{"formula": "NiSiGe", "sg": "P4/mmm, no. 123", "case": "m/n superlattice, m = 2, n = 2", "xc": "MVS", "D(E) averaged from about 0.4 eV below to about 0.4 eV above EF [states/eV per atom]": 0.275}
{"formula": "Cr₂TiTe₂Se₂", "sg": "P2₁/m, no. 11", "case": "m/n superlattice, m = 2, n = 2", "xc": "r2SCAN meta-GGA", "D(E) averaged from about 0.4 eV below to about 0.4 eV above EF [states/eV per atom]": 0.316, "degree of spin polarisation around EF [%]": 90.78, "maximum local spin moment [μB]": 3.571}